## Si (space group Fd-3m), interstitial Pd at the Frank partial of interstitial type, Burgers vector 1/3⟨111⟩, line along ⟨110⟩, fault plane (111), core structure: 5/7 ring, with every atom fourfold, one defect per 15.4 Å of line
r2SCAN results
nearest-neighbour distance of Pd in the bulk, charge state 0: 2.46 Å
Lowdin charge of Pd, bulk defect in charge state 0: 0.43 e
defect-induced volume change upon relaxation in the bulk, charge 0: 7.8 Å3